Calculated properties

- amorphous SiO2 with 4.1 Si-CH3 groups/nm², C atom (bonded to 3 H and C; C-C 1.51 Å) of intact adsorbed AlMe2(OiPr), adsorbed at a surface density of 0.69 × 10¹⁴ per cm²: PBEsol ΔSCF on r2SCAN+rVV10 geometries (remark: not checked against measurements; one small patch, and a learned potential made the glass) C 1s core-level shift (CLS) referenced to the C atom with 3 H and one C as neighbors in an isolated AlMe2(OiPr) molecule -0.21 eV
- (2×2)-O_hcp/Ru(0001) at θ_O = 0.25, C atom (bonded to 3 H and Al; one of 2 alike) of intact adsorbed AlMe2(OiPr), adsorbed at a surface density of 0.99 × 10¹⁴ per cm²: PBEsol ΔSCF on r2SCAN+rVV10 geometries (remark: not checked against measurements) C 1s core-level shift vs. C bonded to 3 H and Al in gaseous AlMe2(OiPr) (adsorbate-free surface work function added) -1.64 eV
- Mo(110) surface with a 1/2 ML (2×1) oxygen overlayer in threefold sites, C atom (bonded to H and 2 C; one of 5 alike) of intact adsorbed aniline, adsorbed at a surface density of 0.89 × 10¹⁴ per cm²: r2SCAN ΔSCF on r2SCAN+rVV10 geometries (remark: not checked against measurements) C 1s BE shift from C coordinated to H and 2 C in gaseous aniline (bonds to heavy atoms 1.39 and 1.39 Å), aligned to the vacuum level by adding the WF of the adsorbate-free surface -0.55 eV, initial-state part of the C 1s shift (relative to C bonded to H and 2 C in gaseous aniline, 1.39 and 1.39 Å from its heavy neighbours, after adding the adsorbate-free surface's work function) 1.38 eV, final-state (screening) part of the C 1s shift (relative to C bonded to H and 2 C in gaseous aniline, 1.39 and 1.39 Å from its heavy neighbours, after adding the adsorbate-free surface's work function) -1.93 eV
- hydroxylated (0001) surface of α-Al2O3 with a bridging OH density of 15.3 nm⁻², C atom (in a molecule with no bond to the surface; bonded to 3 F and C; one of 2 alike) of intact adsorbed hexafluoroacetylacetone (enol), adsorbed at a surface density of 0.73 × 10¹⁴ per cm²: r2SCAN ΔSCF on r2SCAN+rVV10 geometries (remark: not checked against measurements; at best metastable, as a reacted form is lower; less sure, as electrons probably drifted into a level that the hole pulls down) C 1s binding energy shift relative to gas-phase Hhfac (C bonded to 3 F and C, at 1.32, 1.34, 1.35 and 1.54 Å from its heavy neighbors) -1.03 eV, final-state (screening) part of the C 1s shift (relative to C bonded to 3 F and C in gaseous Hhfac, 1.32, 1.34, 1.35 and 1.54 Å from its heavy neighbours) -0.90 eV
- clean Ir(111), C atom (bonded to 2 H and 2 C; C-C 1.51 to 1.52 Å) of intact adsorbed BuSH, adsorbed at a surface density of 0.98 × 10¹⁴ per cm²: PBEsol ΔSCF on r2SCAN+rVV10 geometries (remark: not checked against measurements) core-level C 1s binding-energy shift (relative to C bonded to 2 H and 2 C in gaseous BuSH, 1.52 and 1.53 Å from its heavy neighbours, after adding the adsorbate-free surface's work function) -0.78 eV
- hydroxylated m-HfO2(001) at a bridging OH coverage of 7.6 nm⁻², C atom (in C9H24HfN3; bonded to 3 H and C; one of 3 alike) of the adsorbed product of the step O-H* + Hf(NEtMe)4 → O-Hf(NEtMe)3* + HNEtMe, adsorbed at a surface density of 0.95 × 10¹⁴ per cm²: HSE06 ΔSCF on r2SCAN+rVV10 geometries (remark: not checked against measurements; the product may have lower forms) C 1s binding energy shift relative to C bonded to 3 H and one C in gas-phase Hf(NEtMe)4 -0.37 eV
- OH/H-terminated Si(100)-(2×1) (one of each per dimer, all OH on the same side of the dimer row), C atom (in C5H2F6O2; bonded to H and 2 C) of reacted hexafluoroacetylacetone (enol) (inserted into a surface Si-Si bond), adsorbed at a surface density of 0.85 × 10¹⁴ per cm²: HSE06 ΔSCF on r2SCAN+rVV10 geometries (remark: not checked against measurements; other products may be lower) ΔE_B(C 1s) relative to C bound to H and 2 C in gaseous H(hfac) -2.39 eV